RbCdHg3As3 (Pmm2) by LAK (remark: doubtful: it includes the strain energy of another functional's geometry) => mixing energy relative to RbHg4As3 and RbCd4As3 in the P4/mmm structure 34.16 meV/atom
Hg2Cd2RbAs3 (P-4m2, tetragonal) by DFT-PBE (remark: doubtful: the cell and its end members may not have kept one structure) => mixing energy relative to RbHg4As3 and RbCd4As3 in the P4/mmm structure 52.13 meV/atom